pristine Ru(0001) compared to a-SiO2 with a surface OH density of 4.1 per nm², initial uptake of RuO4 after the inhibitor 2,2,6,6-tetramethyl-3,5-heptanedione (enol) (100 Pa; a full layer wherever it stays), precursor at 10 Pa
functional: transition-state theory on r2SCAN+rVV10 (no better than guessing on published processes)
remark: this method missed its lab check on sticking probabilities; first steps on ideal surfaces, not a film's selectivity; one patch of a glass that a learned potential made; the limits are for a further step that takes 1 s or no time; the slab has a lower form; this approach missed its lab check on selectivity; uptake on Ru(0001) is rough; uptake on SiO2 may be too low
lower limit of log_10[R_uptake(Ru(0001))/R_uptake(SiO2)] at 150 °C: 11.3
lower limit of log_10[R_uptake(Ru(0001))/R_uptake(SiO2)] at 350 °C: 5.4
upper limit of log10 of the uptake rate on Ru(0001) over that on SiO2 at 150 °C: 23.4
upper limit of log10 of the uptake rate on Ru(0001) over that on SiO2 at 350 °C: 6.8